| Formula | Space group | Functional | Result |
|---|---|---|---|
| Nb₄RuTa₄ | I4/mmm | PBEsol+SOC | plasma frequency ω_p 5.6 eV; r.m.s. band velocity at the Fermi level 0.46 ×10⁶ m/s; ħω_ln 16 meV; Allen–Dynes root-mean-square phonon frequency ω_2 19 meV; λ⟨(ħω)²⟩ 220 meV²; phonon energy at which the cumulative electron-phonon coupling λ(ω) reaches half its total 18 meV |
| LiGe2N3 | Cmc21 | r²SCAN | ε_s 9.1 |